Computed values

Formula; Symmetry; Functional; Calculated density [g/cm³]; ⟨dNN⟩ [Å]; Lattice constant a [Å]; Length of lattice vector c [Å]; Shortest distance between aluminum and a neighbouring atom [Å]
MgAl; P-6m2; PBE; 2.193; 3.010; 3.023; 4.905; 3.010